First-principles data

CrCo5As (P4/mmm) | TM (remark: doubtful) | density of states within about 0.4 eV of the Fermi level: 0.960 states/eV per atom | spin polarisation near the Fermi level: -48.35 % | largest spin moment on one atom: 1.242 μB
Ba2SnTe3 (C2/c), (001) surface, 9.0 Å film | r2SCAN+SOC (remark: doubtful: it includes the strain energy of another functional's geometry) | surface energy: 0.3 J/m²
Cd4ZnS5 (100) (Imm2), 4.0 Å thick layer | PET-OMAD-S (machine-learned potential) | surface energy: 0.4 J/m²
Mg3La3Pd2In (10-10) (P-62m), 6.5 Å thick layer | PBEsol | density of states within about 0.2 eV of the Fermi level: 0.889 states/eV per atom
CaPt4Ag (F-43m), neutral interstitial H atom, 24-atom cell, chemical potentials of the pure elements | HSE06 (remark: doubtful: it includes the strain energy of another functional's geometry) | formation energy: 0.3 eV
MgCd2HgS4 (Pm), neutral Hg vacancy defect, 32-atom cell, chemical potentials of the pure elements | r2SCAN | formation energy: 3.5 eV
Ta2WTiC4 (100) (I-4m2), 11.0 Å thick layer | HSE06 | work function: 3.6 eV
Fe3AlSi2 (P4/mmm) | HSE06 | density of states within about 0.2 eV of the Fermi level: 0.190 states/eV per atom